Calculated properties

MACE-MPA-0+D3(BJ) (machine-learned potential) gives a neutral indium-site vacancy in In<sub>2</sub>Ge<sub>2</sub>O<sub>7</sub> in Fd-3m, No. 227 (44-atom supercell, referenced to the pure elements) an E<sub>f</sub> of 7.32 eV. PET-MAD-S 1.6 (machine-learned potential) gives a neutral zirconium-site vacancy (site 2 of 3) in zirconium aluminum oxide Zr<sub>10</sub>Al<sub>6</sub>O in P-31m, No. 162 (34-atom supercell, referenced to the pure elements) an E<sub>f</sub> of 2.37 eV. MACE-MPA-0 (machine-learned potential) predicts that a neutral titanium-site vacancy in cubic SrTiO<sub>3</sub> (35-atom supercell, referenced to the pure elements) has an E<sub>f</sub> of 14.28 eV. DFT (PBE) predicts that a neutral barium-site vacancy in barium titanium oxide BaTiO<sub>3</sub> in Pm, No. 6 (30-atom supercell, referenced to the pure elements) has an E<sub>f</sub> of 8.38 eV. DFT (LDA) gives a neutral W vacancy in TaWS4 in P-6m2 (24-atom cell, from the pure elements) (remark: doubtful: it includes the strain energy of another functional's geometry) an E<sub>f</sub> of 6.47 eV. AM05 gives a neutral titanium-site vacancy in intermetallic Hf<sub>3</sub>Ti<sub>2</sub>Ga<sub>3</sub> in P6<sub>3</sub>/mcm, No. 193 (32-atom supercell, referenced to the pure elements) (remark: doubtful: it includes the strain energy of another functional's geometry) an E<sub>f</sub> of 3.03 eV. PW91 gives a neutral Mg vacancy (site 6 of 7) in LiMg14Sn in Amm2 (32-atom cell, from the pure elements) (remark: doubtful: it includes the strain energy of another functional's geometry) an E<sub>f</sub> of 0.55 eV. DFT (PBE) predicts that a neutral S-on-W antisite in a sheet of MoWS4 (36-atom cell, from the pure elements) (remark: doubtful: it includes the strain energy of another functional's geometry) has an E<sub>f</sub> of 6.44 eV. WC gives a neutral phosphorus-on-gallium antisite defect in CuAu-ordered GaP<sub>0.5</sub>As<sub>0.5</sub> in P-4m2, No. 115 (biaxially strained by +1% in the (001) plane, supercell of 32 atoms, pure-element chemical potentials) (remark: doubtful: it includes the strain energy of another functional's geometry) an E<sub>f</sub> of 2.39 eV. DFT (PBE) gives a neutral silicon-site vacancy (next to 3 Ge, 2 Si and 5 W) in W<sub>3</sub>GeSi<sub>5</sub> in Fmm2, No. 42 (27-atom supercell, referenced to the pure elements) an E<sub>f</sub> of 1.96 eV. DFT (PBEsol) predicts that a neutral tellurium-site vacancy (site 1 of 3) in ordered ZnSe<sub>0.5</sub>Te<sub>0.5</sub> in Pm, No. 6 (24-atom supercell, referenced to the pure elements) has an E<sub>f</sub> of 3.20 eV. MACE-MPA-0 (machine-learned potential) predicts that a neutral titanium-on-silicon antisite defect in TiSiC<sub>2</sub> in P3m1, No. 156 (36-atom supercell, referenced to the pure elements) has an E<sub>f</sub> of -0.54 eV. DFT (r2SCAN) gives a neutral Nb vacancy (site 2 of 2) in LaYNb2O8 in C2 (24-atom cell, from the pure elements) an E<sub>f</sub> of 13.88 eV. PET-OMAD-S+D3(BJ) (machine-learned potential) predicts that a neutral selenium-site vacancy (site 3 of 6) in W<sub>3</sub>MoS<sub>2</sub>Se<sub>6</sub> in P3m1, No. 156 (36-atom supercell, referenced to the pure elements) has an E<sub>f</sub> of 3.25 eV. DFT (PBEsol) gives a neutral copper-on-aluminum antisite defect (site 2 of 4) in intermetallic CuAl<sub>7</sub> in C2/m, No. 12 (24-atom host supercell, Al-rich regime) an E<sub>f</sub> of 0.16 eV. DFT (PBE) gives neutral interstitial sulfur in gold sulfide Au<sub>2</sub>S in Pn-3m, No. 224 (24-atom host supercell, Au-rich regime) an E<sub>f</sub> of 2.36 eV.